DFT results

Within GGA-PBEsol, CoAgNi (P3m1) (-2.25% uniaxial strain parallel to [0001]) (remark: doubtful) is found to have a net magnetic moment of 0.00 μB/atom.
defect chalcopyrite ZnGa2S4 (I-4) (+1% uniaxial strain along [100]) was studied in HSE06@PBE, where its computed band gap equals 3.43 eV.